Computed values

PBE0-D3(BJ) predicts that gaseous [BiCl3]2 has a shortest Bi-Cl distance (centre to ligand) of 2.425 Å, a longest Bi-Cl distance (centre to ligand) of 3.155 Å, an intrinsic atomic orbital charge on the central Bi of 1.17 e, a Bader charge on the central Bi of 1.62 e and a distance between the two central atoms of 4.031 Å.